Computed values

r²SCAN on r²SCAN+rVV10 geometries run on hydroxylated w-ZnO(0001) with a bridging OH coverage of 5.6 nm⁻², surface Zn atom (bonded to 3 O, and to Cl of the adsorbate; 1.4 Å below the adsorbate-free surface's top heavy atom) beside the adsorbed product of the step O-H* + AlCl3 → O-AlCl2* + HCl, adsorbed at a surface density of 0.92 × 10¹⁴ per cm² (remark: the slab has an unscreened polarization field; the product may have lower forms) finished: Bader charge of Zn (ground state) = 1.25 e, Bader charge of Zn (with the core hole, counting its charge) = 1.82 e
r²SCAN on r²SCAN+rVV10 geometries run on bare amorphous InGaZnO4, surface Zn atom (bonded to 3 O; 1.4 Å below the adsorbate-free surface's top heavy atom) beside reacted H2O (split into OH (on Ga and In) and H (on O)), coverage 0.86 per nm² (remark: one small patch, and a learned potential made the glass; other products may be lower) finished: Bader charge of Zn (ground state) = 1.28 e, Bader charge of Zn (with the core hole, counting its charge) = 1.87 e